First-principles data

compound & space group & method & remark & result \\
\hline
Rh$_{2}$FeSn & I4/mmm & DFT-r2SCAN & - & average volume per atom 14.9 Å3/atom \\
SmCrTeO$_{6}$ & P$\bar{3}$1c & r2SCAN+U+rVV10 & 4f moments left out & magnetic moment 0.00 μB per atom \\